DFT-HSE06 gives AlGaSSe2 in Cc, no. 9 (remark: doubtful: it includes the strain energy of another functional's geometry) an energy of mixing from Ga2SSe2 and Al2SSe2 in the Imm2 structure of 1.916 meV/atom.

DFT-r2SCAN predicts that titanium monoxide in Pm, no. 6 has a lattice constant a of 7.652 Å, a lattice constant b of 2.862 Å and a lattice constant c of 8.684 Å.